{"compound": "Al2AsSb", "space_group": "P3m1", "method": "PET-MAD-S 1.6 (machine-learned potential)", "second-order elastic constant C44 [GPa]": 27.48, "Poisson's ratio (Hill)": 0.267, "Vickers hardness HV from an empirical formula [GPa]": 4.879, "polycrystalline P-wave velocity [km/s]": 5.059, "shear sound speed (polycrystalline) [km/s]": 2.852, "elastic-constant Debye temperature TD [K]": 318.1}
{"compound": "fcc copper", "method": "PBEsol", "second-order elastic constant C44 [GPa]": 103.0, "experimental value": "C44 75 GPa (from elastic measurements)"}
{"compound": "Hg3 S1 Te2", "space_group": "P3m1", "method": "Stillinger-Weber (force field)", "second-order elastic constant C44 [GPa]": 14.79, "Poisson's ratio (Hill)": 0.351, "polycrystalline P-wave velocity [km/s]": 2.951, "shear sound speed (polycrystalline) [km/s]": 1.413, "elastic-constant Debye temperature TD [K]": 151.4}
{"compound": "Pb1 Si6 Sn1", "space_group": "R3m", "system": "at the lattice parameters of SnGeSi₆", "method": "PBE", "second-order elastic constant C44 [GPa]": 34.80, "Poisson's ratio (Hill)": 0.295, "polycrystalline P-wave velocity [km/s]": 5.473, "shear sound speed (polycrystalline) [km/s]": 2.953, "elastic-constant Debye temperature TD [K]": 347.4}